Computed values

- an O vacancy with added F near the interface of SiO2 on the polar faces of GaN, 1.2 Å into the amorphous SiO2 from interface 1, the Ga face, (0001), of GaN against SiO2: r²SCAN (remark: one site in one model; shallow levels aren't counted) equilibrium defect charge state across the full band gap of GaN 1 e
- N vacancy with added 2 F near the interface of pseudomorphic Al0.25Ga0.75N on GaN(0001), 1.0 Å into the Al0.25Ga0.75N from interface 1, the Ga face, (0001), of GaN against Al0.25Ga0.75N: HSE (remark: one site in one model; shallow levels aren't counted) equilibrium defect charge state across the full band gap of GaN 1 e
- O_N centre near the interface of Al2SiO5-capped GaN(0001), Al2SiO5/GaN interface 1, gallium-polar (0001) orientation of the GaN, 4.1 Å into the GaN: r²SCAN (remark: one site in one model; shallow levels aren't counted) equilibrium defect charge state across the full band gap of GaN 1 e
- N dangling bond backed by three Ga, with the N replaced by S, near the Si3N4/polar GaN interfaces, Si3N4/GaN interface 2, nitrogen-polar (000-1) orientation of the GaN, 1.1 Å into the GaN: HISS (remark: one site in one model; shallow levels aren't counted) equilibrium defect charge state across the full band gap of GaN 0.00 e